Calculated properties

According to DFT (r2SCAN), chalcopyrite CuAlSe2 (-1% strain applied along the [001] axis) has a harmonic average of the effective mass of holes over crystal directions of 0.490 m₀, an energy difference ΔE with respect to the unstrained lattice of 0.382 meV per atom and a uniaxial stress (tension positive) of -0.534 GPa.
At the rVV10 level, triclinic C6H16Al2Cl4N2 (P-1) (at 1.5 GPa) shows a harmonic average of the effective mass of holes over crystal directions of 2.455 m₀.